{"compound": "TS2 for H3O⁺-promoted hydrolytic cleavage of the In–As bond of In(OH)2(H2O)–AsH2, a cluster model of InAs, in water", "system": "4 further explicit waters, etchant at 1 mol/L, hydrolysis; at this point: In-As breaks", "method": "B3LYP-D4/C-PCM", "In-As bond distance (bond to the leaving group) [Å]": 3.280, "abs(ν_imag) [cm^-1]": 41}